[r2SCAN with semicore states] low-density a-InGaZnO4 model with ρ = 5.53 g·cm⁻³, O atom (bonded to 1 Ga and 2 Zn at 1.83 to 2.00 Å), pristine, quenched model 7 (remark: such values missed their lab check; a learned potential made the glass): C_Q (e²qQ/h) of ¹⁷O = -3.68 MHz
[HSE06 on r2SCAN geometries] amorphous In-Zn oxide (In:Zn = 1:3), O atom (bonded to 1 In and 3 Zn; 3.54 Å from the defect) at an O vacancy holding one H (charge +1; as H on metal; the missing O was bonded to 2 In and 2 Zn; nearest metals Zn at 1.8 Å, Zn at 2.3 Å, In at 2.5 Å, In at 2.6 Å and Zn at 2.8 Å) (remark: such values missed their lab check; a learned potential made the glass): C_Q (e²qQ/h) of ¹⁷O = -2.66 MHz
[r2SCAN with semicore states] amorphous Ga-Zn mixed oxide with a molar Ga-to-Zn ratio of 1:5, O atom (bonded to 4 Zn at 1.93 to 2.02 Å) (the lower in coupling of 2 such), pristine, quenched model 2 (remark: such values missed their lab check; a learned potential made the glass; the sign means little, as η is near 1): C_Q (e²qQ/h) of ¹⁷O = -1.87 MHz
[r2SCAN with semicore states] amorphous Ga-Zn oxide (Ga:Zn = 2:1), O atom (bonded to 1 Ga and 2 Zn at 1.90 to 1.95 Å), defect-free, quenched sample 2 (remark: such values missed their lab check; a learned potential made the glass): C_Q (e²qQ/h) of ¹⁷O = 4.08 MHz
[HSE06 on r2SCAN geometries] amorphous oxide with a metal composition of In:Ga:Zn = 10:1:1, O atom (bonded to 4 In at 2.13 to 2.38 Å), pristine, quenched model 2 (remark: such values missed their lab check; a learned potential made the glass): C_Q (e²qQ/h) of ¹⁷O = -2.76 MHz
[HSE06 on r2SCAN geometries] amorphous oxide with a metal composition of In:Ga:Zn = 1:1:2, O atom (bonded to 2 Ga and 1 Zn at 1.87 to 1.91 Å), pristine, quenched model 6 (remark: such values missed their lab check; a learned potential made the glass): C_Q (e²qQ/h) of ¹⁷O = 6.96 MHz
[r2SCAN meta-GGA] amorphous In-Ga oxide (In:Ga = 1:5), O atom (bonded to 4 Ga; 2.54 Å from the defect) at interstitial H (charge +1; as a hydroxyl; nearest metals Ga at 2.4 Å, Ga at 2.5 Å, In at 2.5 Å, Ga at 2.8 Å and Ga at 2.9 Å) (remark: such values missed their lab check; a learned potential made the glass): C_Q (e²qQ/h) of ¹⁷O = 2.87 MHz, quadrupolar asymmetry = 0.81
[LAK on r2SCAN geometries] amorphous In-Zn oxide (In:Zn = 1:5), O atom (bonded to 2 In and 2 Zn; 3.77 Å from the defect) at an O vacancy holding two H (charge +2; as one H on metal and a hydroxyl; the missing O was bonded to 1 In and 3 Zn; nearest metals Zn at 1.9 Å, Zn at 2.2 Å, In at 2.3 Å, Zn at 2.8 Å and Zn at 3.1 Å) (remark: such values missed their lab check; a learned potential made the glass; the sign means little, as η is near 1): C_Q (e²qQ/h) of ¹⁷O = -1.91 MHz
[HSE06 on r2SCAN geometries] amorphous oxide with a metal composition of In:Ga:Zn = 2:2:1, O atom (bonded to 1 In, 1 Ga and 1 Zn at 1.87 to 2.19 Å), pristine, quenched model 4 (remark: such values missed their lab check; a learned potential made the glass): C_Q (e²qQ/h) of ¹⁷O = 4.49 MHz
[LAK on r2SCAN geometries] amorphous In-Ga mixed oxide with a molar In-to-Ga ratio of 1:1, O atom (bonded to 1 In and 2 Ga; 2.54 Å from the defect) at an O vacancy holding one H (charge -1; as H on metal; the missing O was bonded to 1 In and 2 Ga; nearest metals In at 1.5 Å, Ga at 1.7 Å, Ga at 2.7 Å, Ga at 3.5 Å and In at 3.7 Å) (remark: such values missed their lab check; a learned potential made the glass; metals trap two of the electrons, and in HSE06 such forms are almost never as stable as charge +1): C_Q (e²qQ/h) of ¹⁷O = 5.09 MHz
[LAK on r2SCAN geometries] amorphous In-Ga mixed oxide with a molar In-to-Ga ratio of 3:1, O atom (bonded to 2 In and 1 Ga; 3.43 Å from the defect) at an O vacancy holding one H (charge +1; as H on metal; the missing O was bonded to 1 In and 2 Ga; nearest metals Ga at 2.1 Å, In at 2.3 Å, Ga at 2.7 Å, Ga at 3.3 Å and In at 3.5 Å) (remark: such values missed their lab check; a learned potential made the glass): C_Q (e²qQ/h) of ¹⁷O = 5.45 MHz
[r2SCAN meta-GGA] amorphous oxide with a metal composition of In:Ga:Zn = 1:3:2, O atom (bonded to 2 Ga and 1 Zn; 3.87 Å from the defect) at interstitial H (charge +1; as a hydroxyl; nearest metals Zn at 2.2 Å, Zn at 2.4 Å, Ga at 2.4 Å, Zn at 2.5 Å and Zn at 2.5 Å) (remark: such values missed their lab check; a learned potential made the glass): C_Q (e²qQ/h) of ¹⁷O = 4.00 MHz, quadrupolar asymmetry = 0.10
[LAK on r2SCAN geometries] amorphous Ga-Zn oxide (Ga:Zn = 5:1), O atom (bonded to 3 Ga and 1 Zn; 3.50 Å from the defect) at interstitial H (charge +1; as a hydroxyl; nearest metals Zn at 2.4 Å, Ga at 2.6 Å, Ga at 2.6 Å, Zn at 2.8 Å and Zn at 2.8 Å) (remark: such values missed their lab check; a learned potential made the glass): C_Q (e²qQ/h) of ¹⁷O = 2.26 MHz
[r2SCAN meta-GGA] amorphous In-Ga-Zn oxide (In:Ga:Zn = 2:1:1), O atom (bonded to 2 In, 1 Ga and 1 Zn at 1.88 to 2.31 Å), defect-free, quenched sample 6 (remark: such values missed their lab check; a learned potential made the glass): C_Q (e²qQ/h) of ¹⁷O = 2.60 MHz, quadrupolar asymmetry = 0.83
[LAK on r2SCAN geometries] amorphous In-Zn mixed oxide with a molar In-to-Zn ratio of 5:1, O atom (neighbours In at 2.05 Å (which has 4 O), In at 2.07 Å (5 O), In at 2.11 Å (5 O); 2.75 Å from the defect) at an O vacancy (charge 0; the missing O was bonded to 3 In; nearest metals In at 1.9 Å, In at 2.5 Å, In at 2.5 Å, In at 3.1 Å and In at 3.3 Å) (remark: such values missed their lab check; a learned potential made the glass; it may ionize in a larger cell): C_Q (e²qQ/h) of ¹⁷O = 4.43 MHz, quadrupolar asymmetry = 0.14
[r2SCAN meta-GGA] amorphous In-Ga mixed oxide with a molar In-to-Ga ratio of 2:1, O atom (bonded to 2 In and 1 Ga; to 3 In and 1 Ga without the defect; 2.94 Å from the defect) at an O vacancy (charge +2; the missing O was bonded to 3 In and 1 Ga; nearest metals Ga at 2.1 Å, In at 2.4 Å, In at 2.6 Å, Ga at 3.2 Å and In at 3.3 Å) (remark: such values missed their lab check; a learned potential made the glass): C_Q (e²qQ/h) of ¹⁷O = 6.01 MHz, quadrupolar asymmetry = 0.28
[HSE06 on r2SCAN geometries] amorphous oxide with a metal composition of In:Ga:Zn = 5:1:3, O atom (bonded to 2 In and 1 Ga; 2.67 Å from the defect) at an O vacancy holding two H (charge +2; as one H on metal and a hydroxyl; the missing O was bonded to 3 In and 1 Ga; nearest metals Ga at 1.8 Å, In at 2.3 Å, In at 2.3 Å, In at 2.3 Å and In at 3.5 Å) (remark: such values missed their lab check; a learned potential made the glass): C_Q (e²qQ/h) of ¹⁷O = 5.13 MHz
[r2SCAN meta-GGA] amorphous oxide with a metal composition of In:Ga:Zn = 2:1:3, O atom (bonded to 2 In and 2 Zn; 2.76 Å from the defect) at interstitial H (charge +1; as a hydroxyl; nearest metals Zn at 2.3 Å, Zn at 2.4 Å, Ga at 2.5 Å, In at 2.9 Å and In at 2.9 Å) (remark: such values missed their lab check; a learned potential made the glass): C_Q (e²qQ/h) of ¹⁷O = -3.05 MHz, quadrupolar asymmetry = 0.58
[HSE06 on r2SCAN geometries] amorphous oxide with a metal composition of In:Ga:Zn = 1:3:6, O atom (bonded to 1 In, 1 Ga and 2 Zn at 1.79 to 2.35 Å), pristine, quenched model 3 (remark: such values missed their lab check; a learned potential made the glass): C_Q (e²qQ/h) of ¹⁷O = -3.52 MHz
[HSE06 on r2SCAN geometries] amorphous oxide with a metal composition of In:Ga:Zn = 5:1:6, O atom (bonded to 2 In, 1 Ga and 1 Zn; 3.27 Å from the defect) at an O vacancy holding two H (charge +2; as one H on metal and a hydroxyl; the missing O was bonded to 2 In and 1 Ga; nearest metals Ga at 1.7 Å, In at 2.1 Å, Zn at 3.2 Å, In at 3.3 Å and Zn at 3.4 Å) (remark: such values missed their lab check; a learned potential made the glass): C_Q (e²qQ/h) of ¹⁷O = 3.97 MHz
[LAK on r2SCAN geometries] amorphous In-Ga mixed oxide with a molar In-to-Ga ratio of 1:2, O atom (bonded to 3 Ga; 3.58 Å from the defect) at an O vacancy (charge 0; the missing O was bonded to 4 Ga; nearest metals Ga at 1.8 Å, Ga at 2.1 Å, Ga at 2.3 Å, Ga at 2.3 Å and Ga at 3.2 Å) (remark: such values missed their lab check; a learned potential made the glass): C_Q (e²qQ/h) of ¹⁷O = 5.75 MHz
[r2SCAN meta-GGA] amorphous In-Ga-Zn oxide (In:Ga:Zn = 1:1:4), O atom (bonded to 1 In and 2 Zn; 3.36 Å from the defect) at an O vacancy (charge 0; the missing O was bonded to 1 In, 1 Ga and 1 Zn; nearest metals In at 1.1 Å, Zn at 1.8 Å, Ga at 2.9 Å, Zn at 3.1 Å and Zn at 3.3 Å) (remark: such values missed their lab check; a learned potential made the glass): C_Q (e²qQ/h) of ¹⁷O = 4.00 MHz, quadrupolar asymmetry = 0.18
[LAK on r2SCAN geometries] amorphous oxide with a metal composition of In:Ga:Zn = 4:1:1, O atom (bonded to 3 In; 3.92 Å from the defect) at interstitial H (charge +1; as a hydroxyl; nearest metals Ga at 2.5 Å, In at 2.5 Å, In at 2.5 Å, Zn at 2.7 Å and In at 3.3 Å) (remark: such values missed their lab check; a learned potential made the glass): C_Q (e²qQ/h) of ¹⁷O = 4.70 MHz
[LAK on r2SCAN geometries] amorphous In-Zn oxide (In:Zn = 1:1), O atom (bonded to 4 In; 3.42 Å from the defect) at interstitial H (charge -1; as a hydroxyl; nearest metals Zn at 2.7 Å, In at 2.7 Å, In at 2.8 Å, Zn at 2.8 Å and In at 3.0 Å) (remark: such values missed their lab check; a learned potential made the glass; it may ionize in a larger cell; metals trap two of the electrons, and in HSE06 such forms are almost never as stable as charge +1; includes a lasting rearrangement of the glass): C_Q (e²qQ/h) of ¹⁷O = 1.40 MHz
[LAK on r2SCAN geometries] amorphous Ga-Zn mixed oxide with a molar Ga-to-Zn ratio of 1:1, O atom (bonded to 1 Ga and 2 Zn; 3.39 Å from the defect) at an O vacancy (charge +2; the missing O was bonded to 2 Ga and 1 Zn; nearest metals Zn at 2.7 Å, Ga at 2.7 Å, Ga at 3.1 Å, Zn at 3.7 Å and Ga at 3.8 Å) (remark: such values missed their lab check; a learned potential made the glass): C_Q (e²qQ/h) of ¹⁷O = 3.93 MHz
[HSE06 on r2SCAN geometries] amorphous In-Ga-Zn oxide (In:Ga:Zn = 1:2:1), O atom (bonded to 2 In and 1 Ga at 1.81 to 2.11 Å) (the higher in coupling of 2 such), defect-free, quenched sample 2 (remark: such values missed their lab check; a learned potential made the glass): C_Q (e²qQ/h) of ¹⁷O = 5.72 MHz
[LAK on r2SCAN geometries] amorphous In-Ga-Zn oxide (In:Ga:Zn = 3:1:2), O atom (bonded to 1 In, 2 Ga and 1 Zn; 3.42 Å from the defect) at an O vacancy holding two H (charge 0; as two H on metals; the missing O was bonded to 2 In and 1 Ga; nearest metals In at 1.8 Å, Ga at 2.1 Å, In at 2.4 Å, Ga at 3.1 Å and Zn at 3.4 Å) (remark: such values missed their lab check; a learned potential made the glass; includes a lasting rearrangement of the glass): C_Q (e²qQ/h) of ¹⁷O = 3.27 MHz
[HSE06 on r2SCAN geometries] amorphous oxide with a metal composition of In:Ga:Zn = 4:2:3, O atom (bonded to 1 In, 1 Ga and 1 Zn; 3.47 Å from the defect) at interstitial H (charge +1; as a hydroxyl; nearest metals Zn at 2.5 Å, In at 2.6 Å, In at 2.9 Å, In at 3.1 Å and Ga at 3.2 Å) (remark: such values missed their lab check; a learned potential made the glass): C_Q (e²qQ/h) of ¹⁷O = 4.84 MHz